DFT results

With r2SCAN on HSE06 geometries, we obtain for a defect pair of an Y-on-Al substitution and a Mg-on-Al substitution in wurtzite AlN [P6₃mc] (charge +1, spin 1, about C1 symmetry, nucleus: Al with 4 N at 1.86 to 1.90 Å, 3.66 Å from the atom with the most spin) (remark: the isotropic part lacks core polarization) an isotropic ²⁷Al hyperfine coupling a of -12.3 MHz and an axial ²⁷Al hyperfine coupling b (A∥ = a + 2b) of 0.29 MHz.
Calculations on Hf on Al's site next to La on Al's site in α-Al2O3 [R-3c] (charge 0, spin 1/2, about C3 symmetry, nucleus: Al with 6 O at 1.84 to 2.01 Å, 3.57 Å from the atom with the most spin, mean of 3 alike) with HSE06 (remark: the isotropic part lacks core polarization) yield an isotropic ²⁷Al hyperfine coupling a of 2.92 MHz and an axial ²⁷Al hyperfine coupling b (A∥ = a + 2b) of 0.48 MHz.